## Sc2Ti5B8C3 (P-3m1), partner: Cu(001)
r2SCAN+rVV10 results
r2SCAN+rVV10 work of adhesion W_ad with Cu(001): 4.10 J/m2

## Ta5(NH2)N8 (C2/m), partner: Cu(001)
r2SCAN+rVV10 results
r2SCAN+rVV10 work of adhesion W_ad with Cu(001): 0.50 J/m2
wetting ratio W_ad/2γ with Cu(001) (r²SCAN+rVV10): 0.12
interface energy with Cu(001) (r2SCAN+rVV10): 2.22 J/m2

## Y4HfN5 (I4/m)
r2SCAN+rVV10 results
r2SCAN+rVV10 work of adhesion W_ad with Cu(001): 1.70 J/m2
interface energy with Cu(001) (r2SCAN+rVV10): 1.74 J/m2
wetting ratio W_ad/2γ with Cu(001) (r²SCAN+rVV10): 0.42

## TiNi9Ge2 (P4/mmm), partner: Cu(001)
r2SCAN+rVV10 results
r2SCAN+rVV10 work of adhesion W_ad with Cu(001): 4.85 J/m2
wetting ratio W_ad/2γ with Cu(001) (r²SCAN+rVV10): 1.19

## Hf2B3 (Cmcm), partner: Cu(001)
r2SCAN+rVV10 results
r2SCAN+rVV10 work of adhesion W_ad with Cu(001): 3.34 J/m2
wetting ratio W_ad/2γ with Cu(001) (r²SCAN+rVV10): 0.82
interface energy with Cu(001) (r2SCAN+rVV10): 1.22 J/m2

## Ta5N8F (C2/m), partner: Cu(001)
r2SCAN+rVV10 results
r2SCAN+rVV10 work of adhesion W_ad with Cu(001): 0.41 J/m2
wetting ratio W_ad/2γ with Cu(001) (r²SCAN+rVV10): 0.10
interface energy with Cu(001) (r2SCAN+rVV10): 2.19 J/m2

## ScTaB3 (Cmcm)
r2SCAN+rVV10 results
r2SCAN+rVV10 work of adhesion W_ad with Cu(001): 3.88 J/m2
interface energy with Cu(001) (r2SCAN+rVV10): 2.18 J/m2
wetting ratio W_ad/2γ with Cu(001) (r²SCAN+rVV10): 0.95

## ErIr3B2 (P6/mmm), partner: Cu(001)
r2SCAN+rVV10 results
r2SCAN+rVV10 work of adhesion W_ad with Cu(001): 3.46 J/m2
wetting ratio W_ad/2γ with Cu(001) (r²SCAN+rVV10): 0.85